{"compound": "low-density amorphous form of SiO2", "system": "one H2O molecule, at the bottleneck of one simulation cell, centered 3.02 Å from the nearest atom of the unperturbed glass, shortest guest–host contact H···O 2.19 Å", "method": "r2SCAN on r2SCAN+rVV10 geometries", "remark": "not checked against measurements; the glass is a bond-switching model; what the saddle joins is unconfirmed; a lower path may be missing; the top is approximate, as no saddle converged", "permeation energy barrier ΔE_perm (top of the easiest pathway through the glass, with the free gas as zero) [eV]": -0.16, "migration energy Em (deepest site to the peak of the lowest-barrier path across the glass) [eV]": 0.15}
{"compound": "porous organosilicate glass (SiCOH) with a CH3:Si ratio of 2:3 (Si27C18O45H54 model)", "system": "one H2O molecule, at the bottleneck of one simulation cell, centered 2.07 Å from the nearest atom of the unperturbed glass, shortest guest–host contact H···O 1.98 Å", "method": "PBE0-D3(BJ) on r2SCAN+rVV10 geometries", "remark": "the same calculation in r2SCAN+rVV10 missed its lab check on average over such films; the glass is a bond-switching model", "permeation energy barrier ΔE_perm (top of the easiest pathway through the glass, with the free gas as zero) [eV]": -0.28, "migration energy Em (deepest site to the peak of the lowest-barrier path across the glass) [eV]": 0.16}